Q: What does PET-MAD-S 1.6 (machine-learned potential) give for TiZr3Hf2N6 (space group Cm) (+0.5% biaxial strain in the (001) plane)?
A: The cell volume per atom is 11.7 Å3/atom.

Q: What does PBEsol give for RbOs2O6 (space group Fd-3m) (+3% uniaxial strain along [001])?
A: The density is 7.053 g/cm³, the average nearest-neighbour interatomic distance is 2.048 Å, the shortest Os nearest-neighbour distance is 1.902 Å, the distance from osmium to the furthest atom in its first coordination sphere is 1.926 Å and the mean transverse strain ε_trans is -0.822 %.

Q: What does MACE-MPA-0 (machine-learned potential) give for PbSi2Ge3 (space group I-4m2)?
A: The G_Hill is 21.19 GPa, the Young's modulus E in the Hill approximation is 55.93 GPa, the c11 is 88.49 GPa, the c12 is 28.97 GPa, the c13 is 41.42 GPa and the c33 is 66.12 GPa.

Q: What does PBE+D3(BJ) give for Mo4SSeTe6 (space group Pm) (remark: doubtful)?
A: The effective mass of electrons is 0.53 m0.